Calculated properties

the gas-phase ligand exchange ZrCl4 + SiF4 → ZrCl3F + SiClF3 | PBE0-D3(BJ)//ωB97X-D3(BJ) (remark: not checked against measurements) | enthalpy of reaction at 298 K 32.6 kJ mol⁻¹
gas-phase ligand exchange between Ti(CH3)3I and Al(CH3)3 to form Ti(CH3)4 and Al(CH3)2I | PBE0-D3(BJ)//ωB97X-D3(BJ) (remark: not checked against measurements) | enthalpy of reaction at 298 K 28.2 kJ mol⁻¹
protolytic elimination of HF from RhF6 + CH3OH to form Rh(CH3O)F5 in the gas phase | PW6B95-D3(BJ)//ωB97X-D3(BJ) (remark: the same calculation in ωB97M-V missed its lab check on transition metals' reaction enthalpies; spin-contaminated; a ground state's spin is unsure) | enthalpy of reaction at 298 K -125.0 kJ mol⁻¹
gas-phase ligand exchange between GaF3 and Al(N(CH3)2)3 to form Ga(N(CH3)2)F2 and Al(N(CH3)2)2F | ωB97M-V//ωB97X-D3(BJ) (remark: not checked against measurements) | enthalpy of reaction at 298 K -81.6 kJ mol⁻¹ | ΔG_rxn (100 °C, 1 bar) -92.2 kJ mol⁻¹ | ΔG_rxn (200 °C, 1 bar) -94.9 kJ mol⁻¹ | ΔG_rxn (300 °C, 1 bar) -97.5 kJ mol⁻¹ | ΔG_rxn (400 °C, 1 bar) -100.1 kJ mol⁻¹
vapor-phase protonolysis of Nb(N(CH3)2)5 with CH3OH, yielding Nb(N(CH3)2)4(CH3O) + HN(CH3)2 | PW6B95-D3(BJ)//ωB97X-D3(BJ) (remark: the same calculation in ωB97M-V missed its lab check on transition metals' reaction enthalpies) | enthalpy of reaction at 298 K -49.9 kJ mol⁻¹
gas-phase reaction Al(CH3CH(CH3)O)(CH3)2 + SiF(OSiH3)3 → Al(CH3CH(CH3)O)(CH3)F + Si(CH3)(OSiH3)3, second reactant: a molecular model of a fluoride; surface modeled: silica | PBE0-D3(BJ)//ωB97X-D3(BJ) (remark: not checked against measurements) | enthalpy of reaction at 298 K -48.8 kJ mol⁻¹
the gas-phase abstraction RuCl2(CO)3 + SiCl3 → RuCl(CO)3 + SiCl4 | CCSD(T)//ωB97X-D3(BJ) (remark: the same calculation in ωB97M-V missed its lab check on transition metals' reaction enthalpies) | enthalpy of reaction at 298 K -163.6 kJ mol⁻¹
gas-phase protolysis Pt(MeCp)(CH3)3 + HBr → Pt(MeCp)(CH3)2Br + CH4 | PBE0-D3(BJ)//ωB97X-D3(BJ) (remark: the same calculation in ωB97M-V missed its lab check on transition metals' reaction enthalpies) | enthalpy of reaction at 298 K -102.3 kJ mol⁻¹
gas-phase reaction WF6 + Si(OH)3(Si(OH)3) → W(Si(OH)3)F5 + SiF(OH)3, second reactant: a molecular model of an oxygen vacancy, which is an Si-Si bond; surface modeled: silica | ωB97M-V//ωB97X-D3(BJ) (remark: not checked against measurements) | enthalpy of reaction at 298 K -31.6 kJ mol⁻¹ | ΔG_rxn (100 °C, 1 bar) -44.4 kJ mol⁻¹ | ΔG_rxn (200 °C, 1 bar) -47.8 kJ mol⁻¹ | ΔG_rxn (300 °C, 1 bar) -51.1 kJ mol⁻¹ | ΔG_rxn (400 °C, 1 bar) -54.3 kJ mol⁻¹
gas-phase abstraction Mo(PhEt)2 + OH → Mo(cyclo[C(CH2CH2)CHCHCHCHCH])(PhEt) + H2O, PhEt: ethylbenzene | PW6B95-D3(BJ)//ωB97X-D3(BJ) (remark: the same calculation in ωB97M-V missed its lab check on transition metals' reaction enthalpies) | enthalpy of reaction at 298 K -67.8 kJ mol⁻¹
gas-phase abstraction Sc(MeCp)3 + OH → Sc(cyclo[C(CH2)CHCHCHCH])(MeCp)2 + H2O | ωB97M-V//ωB97X-D3(BJ) (remark: this method missed its lab check on transition metals' reaction enthalpies) | enthalpy of reaction at 298 K -140.0 kJ mol⁻¹ | ΔG_rxn (100 °C, 1 bar) -142.6 kJ mol⁻¹ | ΔG_rxn (200 °C, 1 bar) -143.6 kJ mol⁻¹ | ΔG_rxn (300 °C, 1 bar) -144.7 kJ mol⁻¹ | ΔG_rxn (400 °C, 1 bar) -145.8 kJ mol⁻¹
gas-phase abstraction MoH2(EtCp)2 + H → MoH(EtCp)2 + H2 | r2SCAN-D4//ωB97X-D3(BJ) (remark: the same calculation in ωB97M-V missed its lab check on transition metals' reaction enthalpies) | enthalpy of reaction at 298 K -149.3 kJ mol⁻¹
the gas-phase protolysis In(CH3)I2 + HI → InI3 + CH4 | r2SCAN-D4//ωB97X-D3(BJ) | enthalpy of reaction at 298 K -144.3 kJ mol⁻¹
gas-phase ligand exchange between AlF3 and Ga(CH3)3 to form Al(CH3)F2 and Ga(CH3)2F | r2SCAN-D4//ωB97X-D3(BJ) (remark: not checked against measurements) | enthalpy of reaction at 298 K 30.0 kJ mol⁻¹
gas-phase ligand exchange between MoF6 and In(CH3)3 to form Mo(CH3)F5 and In(CH3)2F | CCSD(T)//ωB97X-D3(BJ) (remark: not checked against measurements) | enthalpy of reaction at 298 K -2.9 kJ mol⁻¹
gas-phase ligand exchange SiH3N(CH3)2 + Si(CH3)3(N(CH3)2) → SiH2(N(CH3)2)2 + SiH(CH3)3 | PBE0-D3(BJ)//ωB97X-D3(BJ) (remark: not checked against measurements) | enthalpy of reaction at 298 K -14.8 kJ mol⁻¹
gas-phase ligand exchange between IrH3F3 and SiH4 to form IrH4F2 and SiH3F | CCSD(T)//ωB97X-D3(BJ) (remark: not checked against measurements; a species has a lower, rearranged form; strong spin-orbit coupling is left out; a species is a high-lying quartet, not what would really form) | enthalpy of reaction at 298 K -142.1 kJ mol⁻¹
gas-phase ligand exchange Mo((CH3)3CN)2Cl2 + Si2H6 → MoH((CH3)3CN)2Cl + SiH3SiH2Cl | PBE0-D3(BJ)//ωB97X-D3(BJ) (remark: not checked against measurements) | enthalpy of reaction at 298 K 42.4 kJ mol⁻¹
gas-phase oxidative addition of SiHCl3 to Pt(CH2CHCH2)2 to form PtH(CH2CHCH2)2(SiCl3) | ωB97M-V//ωB97X-D3(BJ) (remark: this method missed its lab check on transition metals' reaction enthalpies) | enthalpy of reaction at 298 K -47.4 kJ mol⁻¹ | ΔG_rxn (100 °C, 1 bar) 15.6 kJ mol⁻¹ | ΔG_rxn (200 °C, 1 bar) 33.3 kJ mol⁻¹ | ΔG_rxn (300 °C, 1 bar) 50.9 kJ mol⁻¹ | ΔG_rxn (400 °C, 1 bar) 68.4 kJ mol⁻¹
gas-phase ligand exchange between CuI and SiH2Cl2 to form CuH and SiHCl2I | CCSD(T)//ωB97X-D3(BJ) (remark: not checked against measurements) | enthalpy of reaction at 298 K 87.5 kJ mol⁻¹
the gas-phase protolysis WOF4 + PH3 → WO(PH2)F3 + HF | PBE0-D3(BJ)//ωB97X-D3(BJ) (remark: the same calculation in ωB97M-V missed its lab check on transition metals' reaction enthalpies) | enthalpy of reaction at 298 K 93.7 kJ mol⁻¹
gas-phase protolysis WHCp2F + HF → WCp2F2 + H2 | r2SCAN-D4//ωB97X-D3(BJ) (remark: the same calculation in ωB97M-V missed its lab check on transition metals' reaction enthalpies) | enthalpy of reaction at 298 K -46.7 kJ mol⁻¹
protolytic elimination of CH4 from Ta(CH3)3Cl2 + HCl to form Ta(CH3)2Cl3 in the gas phase | PW6B95-D3(BJ)//ωB97X-D3(BJ) (remark: the same calculation in ωB97M-V missed its lab check on transition metals' reaction enthalpies) | enthalpy of reaction at 298 K -160.9 kJ mol⁻¹
gas-phase ligand exchange between Ti(CH3)Cl3 and SiH2Cl2 to form TiH(CH3)Cl2 and SiHCl3 | PBE0-D3(BJ)//ωB97X-D3(BJ) (remark: not checked against measurements) | enthalpy of reaction at 298 K 99.0 kJ mol⁻¹